Calculated properties

Compound  Symmetry  Functional  Result
Ag2NiMg4  R-3m, no. 166  r²SCAN  interband imaginary permittivity ε″ at 3 eV 8.3; interband imaginary permittivity ε″ at 5 eV 2.5
Zn3Ru  Pm-3m, no. 221  r²SCAN  interband imaginary permittivity ε″ at 0.5 eV 39; interband imaginary permittivity ε″ at 0.75 eV 36; interband imaginary permittivity ε″ at 1 eV 24; interband imaginary permittivity ε″ at 1.25 eV 16; interband imaginary permittivity ε″ at 1.5 eV 9.6; interband imaginary permittivity ε″ at 2 eV 8.0
IrFe  Pm-3m, no. 221  r²SCAN  interband imaginary permittivity ε″ at 3 eV 27; interband imaginary permittivity ε″ at 5 eV 7.7
Zn9AgPd2  P4/mmm, no. 123  r²SCAN  interband imaginary permittivity ε″ at 0.5 eV 56; interband imaginary permittivity ε″ at 0.75 eV 23; interband imaginary permittivity ε″ at 1 eV 9.8; interband imaginary permittivity ε″ at 1.25 eV 6.4; interband imaginary permittivity ε″ at 1.5 eV 10; interband imaginary permittivity ε″ at 2 eV 14
SnZn2Au8  C2/m, no. 12  r²SCAN  interband imaginary permittivity ε″ at 3 eV 8.8; interband imaginary permittivity ε″ at 5 eV 4.6
Rh3Co2  C2/m, no. 12  r²SCAN  interband imaginary permittivity ε″ at 3 eV 17; interband imaginary permittivity ε″ at 5 eV 5.2
Zr3Cu4Al2  C2/m  r²SCAN  interband imaginary permittivity ε″ at 0.5 eV 91; interband imaginary permittivity ε″ at 0.75 eV 54; interband imaginary permittivity ε″ at 1 eV 34; interband imaginary permittivity ε″ at 1.25 eV 29; interband imaginary permittivity ε″ at 1.5 eV 23; interband imaginary permittivity ε″ at 2 eV 14
ZnRuZr6  I4/mmm, no. 139  r²SCAN  interband imaginary permittivity ε″ at 3 eV 16; interband imaginary permittivity ε″ at 5 eV 8.9